First-principles data

We ran r²SCAN+rVV10 on KBa2NpS5 (space group Immm) and found that its shortest Np–S bond length is 2.56 Å, its shortest Ba–S bond length is 3.08 Å and its shortest K–S bond length is 3.72 Å.
We ran r2SCAN on Rh3Er2Si (space group #166) and found that its plasma energy is 4.55 eV, its v_F,rms is 5.23 ×10⁵ m/s, its λ × ρ_0 is 13.3 ×10⁻¹⁶ Ω m², its lowest plasma frequency ω_p is 3.53 eV, its maximum plasma energy ħω_p is 6.10 eV and its product of bulk resistivity and mean free path (ρ_0λ) along the optimal axis is 7.73 ×10⁻¹⁶ Ω m².
We ran r2SCAN on LiAsSeS (space group #6) and found that its shortest As–S bond length is 2.18 Å, its shortest As–Se bond length is 2.53 Å and its shortest Li–S bond length is 2.68 Å.
When La2OSeF2 (space group #176) is calculated with r²SCAN with spin–orbit coupling, the SOC-induced valence-band spin splitting is 0.00 meV, the α (VB spin splitting) is 0.00 eV Å, the magnitude of the conduction-band spin splitting is 0.00 meV and the spin-splitting coefficient α for conduction electrons is 0.00 eV Å.
When Co5La2B4 (space group #12) is calculated with r2SCAN, the average partial charge on lanthanum by Bader partitioning is 1.43 e, the average partial charge on cobalt by Bader partitioning is -0.12 e and the average partial charge on boron by Bader partitioning is -0.57 e.
We ran r²SCAN+U on CsV3[BP2O8(OH)2]2·2H2O (space group #12) and found that its EFG V_zz (Cs) is -2.01 ×10²¹ V/m², its quadrupole asymmetry parameter for cesium is 0.62, its modulus of the cesium nuclear quadrupole coupling e²Qq/h is 0.167 MHz, its highest zero-field quadrupole resonance frequency of the Cs nuclei is 0.034 MHz, its EFG V_zz (B) is -0.146 ×10²¹ V/m² and its quadrupole asymmetry parameter for boron is 0.16.
We ran r2SCAN on Zr4Fe7Ge6 (space group Im-3m) and found that its EFG V_zz (Zr) is 11.9 ×10²¹ V/m², its quadrupole asymmetry parameter for zirconium is 0.02, its modulus of the zirconium nuclear quadrupole coupling e²Qq/h is 50.8 MHz, its highest zero-field quadrupole resonance frequency of the Zr nuclei is 15.3 MHz, its EFG V_zz (Ge) is 6.93 ×10²¹ V/m² and its quadrupole asymmetry parameter for germanium is 0.14.
When Ga10Ba3GeO20 (space group #12) is calculated with r2SCAN, the single-crystal elastic constant C44 is 72.7 GPa, the single-crystal elastic constant C55 is 63.9 GPa, the single-crystal elastic constant C66 is 41.1 GPa, the single-crystal elastic constant C15 is 3.5 GPa, the single-crystal elastic constant C25 is 9.9 GPa and the single-crystal elastic constant C35 is -7.4 GPa.